a (100)-oriented tetragonal C1 Li2 N2 surface (No. 139) (7.4 Å thick film) was studied in PBE0@PBE, where its ionization energy equals 6.2 eV.